According to RPBE on r²SCAN geometries, vacancy-mediated migration of Sc in RuTi (space group #221) (on Ti's site, paired with a vacancy of Ti) (remark: not checked against measurements; an upper bound; activation energies built on it missed their lab check) has a migration barrier in all three dimensions of 2.39 eV and an energy of the highest solute–vacancy exchange transition state above the lowest-energy solute–vacancy pair of 1.99 eV.
At the DFT (r2SCAN) level, diffusion of the interstitial F along the (211) twin boundary in C11b WSi2 (remark: not checked against measurements; some host atoms leave their sites in the lowest form) shows an activation energy for migration along [1-20] of 1.20 eV, an activation energy for migration along [21-5] of 1.20 eV, a lowest-direction migration energy relative to bulk of 0.88 eV and a migration barrier in the easiest direction minus the bulk's, plus the segregation energy of -2.23 eV.
According to optB86b-vdW on r²SCAN geometries, vacancy-mediated migration of Sn in NbC (space group #225) (on C's site, paired with a vacancy of C) (remark: not checked against measurements; activation energies built on it missed their lab check) has a migration barrier in all three dimensions of 2.85 eV and an energy of the highest solute–vacancy exchange transition state above the lowest-energy solute–vacancy pair of 2.52 eV.
According to DFT (r2SCAN), vacancy-mediated migration of Os in RuSi (space group #221) (on Ru's site, paired with a vacancy of Ru) (remark: not checked against measurements; sensitive to the numerical settings; activation energies built on it missed their lab check) has a migration barrier in all three dimensions of 4.79 eV and an energy of the highest solute–vacancy exchange transition state above the lowest-energy solute–vacancy pair of 4.79 eV.
At the DFT (r2SCAN) level, vacancy-mediated migration of Y in W (space group #223) (on W's site, paired with a vacancy of W) (remark: not checked against measurements) shows an Em along [010] of 4.27 eV, an Em (3D), upper bound of 5.01 eV, an energy of the highest solute–vacancy exchange transition state above the lowest-energy solute–vacancy pair of 4.24 eV and an Eb(solute–vacancy), with Eb > 0 for attraction of 2.10 eV.
According to PBEsol on r²SCAN geometries, vacancy-mediated migration of In in Ni2Al3 (space group #164) (starting from In on Ni's site and a vacancy of Ni, whose lowest pair has In moved to Al's site) (remark: not checked against measurements; an upper bound; activation energies built on it missed their lab check) has an activation energy for migration within the (001) plane of 2.52 eV, an Em (3D), upper bound of 2.83 eV and an energy of the highest solute–vacancy exchange transition state above the lowest-energy solute–vacancy pair of 1.86 eV.
According to DFT (PBEsol), diffusion of the pair of substitutional Cl and a vacancy on Ni sites in bulk NiAl (remark: the same calculation in r2SCAN missed its lab check) has a migration energy of 2.79 eV.
At the DFT (r2SCAN) level, diffusion of the pair of substitutional Ta and a vacancy on Si sites in bulk fluorite NiSi2 (remark: not checked against measurements) shows a migration energy of 1.66 eV.
At the DFT (r2SCAN) level, diffusion of the pair of substitutional Zn and a vacancy on Al sites along the coincidence interface of Al3Sc(111) with O-terminated α-quartz SiO2(0001) (matched at 3:4 surface cells, rotated by 30°, SiO2 strained by 1.7% and 1.7%) (remark: this method missed its lab check; an idealized interface; a lower structure may exist) shows an activation energy for migration along [10-1] of 2.60 eV, an activation energy for migration along [-12-1] of 2.60 eV, a lowest-direction migration energy relative to bulk of 1.52 eV and a migration barrier in the easiest direction minus the bulk's, plus the segregation energy of -0.58 eV.
At the DFT (PBEsol) level, V migration by the interstitial mechanism in alpha-Al2O3 (space group R-3c) (path: the lowest for long-range travel along one line, charge +2) (remark: not checked against measurements) shows a migration barrier of 3.38 eV and an activation volume for migration (positive when the barrier increases with pressure) of 6.9 Å^3.
At the DFT (r2SCAN) level, diffusion of the pair of substitutional Ta and a vacancy on Si sites along the (114)[1-10] symmetric tilt grain boundary in C11b MoSi2 (remark: not checked against measurements; may depend on the cell's width) shows an activation energy for migration along [1-10] of 2.96 eV and a lowest-direction migration energy relative to bulk of 1.73 eV.
According to optB86b-vdW on r²SCAN geometries, Ti_i diffusion in TaB2 (space group #191) (remark: not checked against measurements) has an activation energy for migration within the (001) plane of 1.70 eV, a migration barrier in all three dimensions of 1.83 eV, a highest saddle-point energy along the Ti diffusion path relative to bulk Ti of 10.62 eV, a ΔE (true interstitial − most stable form, on a host atom's site) of 0.54 eV and a diffusion barrier between interstitial sites, excluding paths that rest on a host atom's site of 1.15 eV.